Computed values

1. PrNi2Si2 [I4/mmm]: r²SCAN mass density 6.59 g/cm³, energy relative to competing phases -40 meV atom⁻¹, density of states at the Fermi energy 0.62 per eV per atom
2. Tl5Re6Se8Cl7 [R3c]: r2SCAN+rVV10 mass density 7.57 g/cm³, energy relative to competing phases -1 meV atom⁻¹, E_coh per atom 4.32 eV/atom
3. ZrNb5C4N2 [C2/m], no spin: r²SCAN mass density 7.69 g/cm³, E_coh per atom 7.37 eV/atom, density of states at the Fermi energy 0.359 per eV per atom
4. tau-boride Ti3Co20B6: PBEsol mass density 8.30 g/cm³, energy relative to competing phases -10 meV atom⁻¹, density of states at the Fermi energy 0.88 per eV per atom